Simulation summary

r2SCAN-D4/SMD//B3LYP-D4 gives Si–N bond scission by NH₄⁺/HF₂⁻ in water for the Si(NHSiH₃)(NH₂)₂-NH₂ cluster model of silicon nitride (1 M pre-complexed etchant, +3 explicit H2O, associative route) (remark: this method missed its lab check) a Gibbs free energy of association of the separated reactants into the reactant complex at 25 °C of -2.8 kJ mol⁻¹, a Gibbs free energy change at 25 °C from the separated reactants to transition state 1 (Si-F bond-forming step) of 13.1 kJ mol⁻¹, a G(adduct intermediate) − G(separated reactants) at 25 °C of -43.3 kJ mol⁻¹, a ΔG(isolated reactants → transition state 2) for cleavage of the Si–N bond at 25 °C of -13.6 kJ mol⁻¹ and a Gibbs free energy of the product complex relative to the separated reactants at 25 °C of -69.5 kJ mol⁻¹.